* AlH<sub>3</sub>Cl* + TaCl<sub>4</sub>* -> TaHCl<sub>4</sub>* + AlH<sub>2</sub>Cl* on Al-terminated Al<sub>3</sub>Ta (110): rev-vdW-DF2 (remark: this method missed its lab check; the program warned about an electronic state; a lower path, on which other bonds change too, may exist) E<sub>act</sub> vs. separately adsorbed reactants 0.93 eV
* CH<sub>2</sub>CHC* + O* → CH<sub>2</sub>CC* + OH* step on the (211) surface of Ir: RPBE//rev-vdW-DF2 E<sub>act</sub> vs. separately adsorbed reactants 1.79 eV
* the reaction Ru(C2H5)Cp(CO)2* + O* → Ru(C2H5)Cp(CO)* + CO2* on Ru(10-15): optB88-vdW//rev-vdW-DF2 (remark: the same calculation in rev-vdW-DF2 missed its lab check; a lower path, on which other bonds change too, may exist; a much lower path may exist) E<sub>act</sub> vs. separately adsorbed reactants 2.11 eV
* the reaction ZrCl4* + Si* → ZrCl3* + SiCl* on Si-terminated ZrSi2(021) (axes c < a < b): RPBE//rev-vdW-DF2 E<sub>act</sub> vs. separately adsorbed reactants 0.57 eV
* reaction of adsorbed Ta(NH)Cl<sub>2</sub> with adsorbed H to form adsorbed Ta(NH)Cl and HCl on the N-terminated (10-11) surface of ε-TaN: optB88-vdW//rev-vdW-DF2 (remark: the same calculation in rev-vdW-DF2 missed its lab check; a lower path, on which other bonds change too, may exist; the barrier may be far too high, as the path may not begin at the reactant's lowest pose; the saddle is mainly another motion than the bond's breaking; a reactant or product has no intact minimum) E<sub>act</sub> vs. separately adsorbed reactants 3.71 eV
* the reaction Rh(cod)* + O* → Rh(cyclo[CH2CH2CHCHCH2CHCHCH])* + OH* on Rh(211), cod: 1,5-cyclooctadiene: optB88-vdW//rev-vdW-DF2 (remark: the same calculation in rev-vdW-DF2 missed its lab check) E<sub>act</sub> vs. separately adsorbed reactants 1.14 eV
* the reaction cyclo[CH(O)CHCHCHCHCH]* + O* → cyclo[CCHCHCH(O)CHCH]* + OH* on Mo(110): RPBE//rev-vdW-DF2 E<sub>act</sub> vs. separately adsorbed reactants 1.76 eV
* TiI₄(ad) + Al(N(CH₃)₂)3(ad) → TiI₃(ad) + Al(N(CH₃)₂)3I(ad) on Al₃Ti(110) (Al-terminated): r2SCAN+rVV10//rev-vdW-DF2 (remark: the same calculation in rev-vdW-DF2 missed its lab check; may include the slab's own magnetism; close to its periodic image, so may depend on the cell's size; only an estimate, as no saddle converged) E<sub>act</sub> vs. separately adsorbed reactants 1.12 eV
* CH<sub>3</sub>C(O)NCH<sub>2</sub>* + O* → CH<sub>3</sub>C(O)NCH* + OH* step on the (111) surface of Cu: r2SCAN+rVV10//rev-vdW-DF2 (remark: the same calculation in rev-vdW-DF2 missed its lab check) E<sub>act</sub> vs. separately adsorbed reactants 1.10 eV
* formation of TiI₃* and C₂H₆* from Ti(C₂H₅)I₃* and H* on Al-terminated γ-TiAl(110): rev-vdW-DF2 (remark: this method missed its lab check; a much lower path may exist) E<sub>act</sub> vs. separately adsorbed reactants 1.45 eV
* MoF* + H* → Mo* + HF* step on the Si-terminated (110) facet of Mo<sub>3</sub>Si: optB88-vdW//rev-vdW-DF2 (remark: the same calculation in rev-vdW-DF2 missed its lab check; the saddle is only one stage's, and another may be higher; DFT didn't follow the whole path) E<sub>act</sub> vs. separately adsorbed reactants 1.53 eV
* the reaction Al(CH3CH(CH2)CH3)2* + IrCl(CO)3* → Al(CH3CH(CH2)CH3)2Cl* + Ir(CO)3* on Al/Ir-terminated IrAl(110): r2SCAN+rVV10//rev-vdW-DF2 (remark: the same calculation in rev-vdW-DF2 missed its lab check; only an estimate, as no saddle converged) E<sub>act</sub> vs. separately adsorbed reactants 0.10 eV